First-principles data

compound & case & theory & result \\
\hline
4H-SiC(0001) with one H on each top Si atom & recoil ejection of SiH from the surface, kick 50° from the outward normal at a random open azimuth to the group SiH as a whole, which has 3 Si-C bonds to the surface and whose Si lies 1.49 Å below the highest atom, 0.98 nm² cell at 0 K, one trajectory after a recoil of 14.91 eV & r²SCAN molecular dynamics & Δr$_{max}$ of the slab atoms as the ejected SiH comes clear 0.27 Å \\
clean Ru(0001) + 4.0 Cl/nm² & recoil ejection of RuCl from the surface, kick along the outward normal to the group fragment of 1 Ru and 1 Cl as a whole with ligands that it shared with its neighbours, which has 9 Ru-Ru and 2 Cl-Ru bonds to the surface and whose Ru lies 1.95 Å below the highest atom, 0.76 nm² cell at 0 K, one trajectory after a recoil of 9.425 eV & r²SCAN molecular dynamics & largest displacement in the slab (as the fragment of 1 Ru and 1 Cl comes clear) 0.17 Å \\